tetragonal BiAgO2 (space group P4mm) / PBE+D3(BJ) / formation energy -0.6 eV per atom
AgIn (space group R-3m) / MACE-MPA-0 (machine-learned potential) / formation energy 0.0 eV per atom
monoclinic Mn5Se8 (space group C2/m) / GGA-PBEsol / formation energy -0.4 eV per atom
TiIn (space group Pm-3m) / LDA (remark: doubtful: it includes the strain energy of another functional's geometry) / formation energy -0.1 eV per atom
rhombohedral LAO (space group R-3) / GGA-PBE / formation energy -3.0 eV per atom; vs expt.: La2Al2O6 (R-3c): formation enthalpy = -3588 kJ/mol (298 K)
monoclinic CSi2O6 (space group C2) / revPBE / formation energy -1.8 eV per atom
monoclinic Ga6N5P (space group Cm) / LDA (remark: doubtful: it includes the strain energy of another functional's geometry) / formation energy -0.5 eV per atom
tetragonal GeCO4 (space group P4/nbm) / MACE-MPA-0 (machine-learned potential) / formation energy -0.9 eV per atom
hexagonal SnMgS2 (space group P-6m2) / LDA / formation energy -0.7 eV per atom
monoclinic Hf2SSe3 (space group Cm) / rev-vdW-DF2 / formation energy -1.4 eV per atom
WRu3 (space group Pmmm) / PET-OMat-S (machine-learned potential) / formation energy 0.1 eV per atom
tetragonal AlAgMn2 (space group P4/mmm), FM / r²SCAN (remark: doubtful: it includes the strain energy of another functional's geometry) / formation energy 0.0 eV per atom
monoclinic HfGe2SiO8 (space group Pm) / GGA-PBEsol / formation energy -2.4 eV per atom
rhombohedral Al2AgNi (space group R-3m) / WC / formation energy -0.2 eV per atom
cubic SnCa3S (space group Pm-3m) / PET-OMAD-S (machine-learned potential) / formation energy -1.2 eV per atom
epsilon-iron monosilicide / r²SCAN / formation energy -0.3 eV per atom; vs expt.: formation enthalpy = -0.399 eV/atom (298 K)
BiSbSe2Te (space group R3m) / LDA / formation energy -0.3 eV per atom
tetragonal InGa3N4 (space group I4/mmm) / GGA-PBE (remark: doubtful: it includes the strain energy of another functional's geometry) / formation energy 0.0 eV per atom
trigonal Ga2InScO6 (space group P-3m1) / GGA-PBEsol / formation energy -2.3 eV per atom
orthorhombic Sn2LiSi4 (space group Amm2) / PBE+D2 (remark: doubtful: it includes the strain energy of another functional's geometry) / formation energy 0.1 eV per atom
monoclinic BiSbTe3 (space group Cm) / PBE+D3(BJ) / formation energy -0.1 eV per atom
HfTiSi2O8 (space group P2) / MACE-MPA-0+D3(BJ) (machine-learned potential) / formation energy -3.1 eV per atom
tetragonal CdMn5S (space group P4/mmm) / MACE-MPA-0 (machine-learned potential) / formation energy 0.1 eV per atom
orthorhombic MoHf2NbC4 (space group Cmm2) / MACE-MPA-0 (machine-learned potential) / formation energy -0.2 eV per atom
KLaTi2O6 (space group Pmm2) / GGA-PBEsol / formation energy -3.2 eV per atom
orthorhombic Sn2Ag3Pd3 (space group Pmm2) / SCAN (remark: doubtful: it includes the strain energy of another functional's geometry) / formation energy -0.2 eV per atom
Pb2Pd3Al (space group R-3m) / GGA-PBE / formation energy -0.3 eV per atom
ZrSi3C3Sn (space group P3m1) / r²SCAN+rVV10 (remark: doubtful: it includes the strain energy of another functional's geometry) / formation energy 0.3 eV per atom
trigonal ZrSiCSn (space group P3m1) / LDA (remark: doubtful: it includes the strain energy of another functional's geometry) / formation energy 0.6 eV per atom
rhombohedral GaSc3YN5 (space group R3m) / r²SCAN+rVV10 (remark: doubtful: it includes the strain energy of another functional's geometry) / formation energy -1.8 eV per atom
monoclinic VInP2Cl2 (space group Pm) / LDA (remark: doubtful: it includes the strain energy of another functional's geometry) / formation energy -0.6 eV per atom
tetragonal GeBiSbSe4 (space group I-4m2) / LDA / formation energy -0.1 eV per atom